Calculated properties

Compound; Symmetry; Case; experimental value; Functional; Remark; Result
ordered Cd0.25Hg0.75Se0.25S0.5Te0.25; No. 8; -; -; HSE06; -; volume per atom 29 Å³ per atom
CdIn2SnAs4; No. 121; -; -; PET-OMAD-S (machine-learned potential); -; B_0 54 GPa
GaN; No. 160; ε_biax = +1.6% in the (0001) plane, all other strains zero; unstrained GaN (2H, P63mc): static permittivity = 9.9; r2SCAN; -; static k value 10
CaSn2Se3; No. 71; strained +2.25% in shear between [001] and [010]; -; LDA; -; "strain energy per atom 0.787 meV atom⁻¹; τ_shear 0.436 GPa"
InGa3TiSb5; No. 160; with the lattice vectors of InGa3AlSb5; -; HISS; -; magnetic moment 0.1 Bohr magnetons per atom
PbSnSSe; R3m; -2% biaxial strain in the (0001) plane; -; r2SCAN; doubtful; "unit-cell parameter c 21.20 angstrom; average distance from each atom to its closest neighbor 2.943 angstrom; shortest S–neighbor distance in the first coordination shell 2.901 angstrom; d_max from S to its first coordination shell 2.981 angstrom"
ordered Hf0.5Zr0.5Mo2; No. 216; -; -; PBEsol+SOC; -; calculated bandgap energy 0.0 eV
Mo5IrAl2; No. 115; -; -; r2SCAN; -; "mass per unit volume 10.03 g/cm^3; average distance from each atom to its closest neighbor 2.529 angstrom; cell parameter a 4.906 angstrom; unit-cell parameter c 4.992 angstrom; average Ir-site bond length (14 nearest neighbors) 2.867 angstrom"